Calculated properties

DFT-PBEsol run on TaHfSi2 (R-3m, #166), neutral point defect Si_i, supercell of 28 atoms finished: DOS within ~0.4 eV of EF = 0.487 states/eV per atom
MS2 run on Ga5Al3N3Sb3As2 (P3m1) finished: DOS within ~0.4 eV of EF = 0.192 states/eV per atom